Crystal & Symmetry & Case & Method & Remark & Result \\
\hline
Nb$_2$WReSe$_8$ (niobium tungsten rhenium selenide) & Pmm2 & Bi substituting for Re (BiRe), 1 out of 4 & r²SCAN+D3(BJ) & - & spin polarization near E$_F$ -31.76 % \\
L21 MnRu$_2$Sn(110) slab & - & thickness t = 6.5 Å & DFT (PBEsol) & not the ground state; doubtful & spin polarization near E$_F$ 18.94 % \\
ScV$_4$Al$_8$ intermetallic & I4/mmm & neutral antisite Sc on the vanadium sublattice ($\mathrm{Sc_{V}}$), 26-atom simulation cell & mTASK & doubtful & spin polarization near E$_F$ -5.73 %; total magnetization of the cell 9.844 μB; largest on-site spin moment 2.261 μB \\
TiCrC & P-62m & - & r2SCAN meta-GGA & - & spin polarization near E$_F$ -48.11 %; largest on-site spin moment 1.452 μB \\
Fe$_2$AlGe (iron aluminum germanide) & Pm$\bar{3}$m & Pb substituting for Ge (PbGe) (site 1 of 2), 1 out of 8 & r²SCAN+rVV10 & - & spin polarization near E$_F$ -61.08 %; total magnetization of the cell 28.81 μB; largest on-site spin moment 2.078 μB \\
L12 TiPt$_3$ & - & Cr substituting for Ti (CrTi), 1 out of 8 & DFT (PBEsol) & - & spin polarization near E$_F$ 27.48 %; total magnetization of the cell 3.818 μB; largest on-site spin moment 3.010 μB \\
TiPt$_2$Se$_3$Te$_3$ & P3m1 & neutral Pt vacancy (VPt) (next to 3 Se and 3 Te), 36-atom simulation cell & r²SCAN+D3(BJ) & - & spin polarization near E$_F$ 21.87 %; total magnetization of the cell 0.941 μB \\
SrCoGe$_2$ (strontium cobalt germanide) & R$\bar{3}$m & (11$\bar{2}$0) surface plane, thickness t = 6.0 Å & DFT (PBEsol) & doubtful & spin polarization near E$_F$ -24.95 %; largest on-site spin moment 0.535 μB \\
TiBr$_2$I & Cmcm & Sn substituting for Ti (SnTi), 1 out of 8 & rVV10 & - & spin polarization near E$_F$ 23.87 %; largest on-site spin moment 0.830 μB \\
TiVO$_4$ (titanium vanadium oxide) & Pmma & (100) surface plane, thickness t = 7.6 Å & HSE06 hybrid DFT & - & spin polarization near E$_F$ 100 % \\
CoPt2 & I41/amd & (001) surface, 17.2 Å film & r2SCAN meta-GGA & doubtful & spin polarization near E$_F$ -44.78 % \\
L12 MnPt$_3$ & Pm$\bar{3}$m & Fe substituting for Mn (FeMn), 1 out of 8 & HSE12s & - & spin polarization near E$_F$ 7.15 %; total magnetization of the cell 43.1 μB; largest on-site spin moment 4.429 μB \\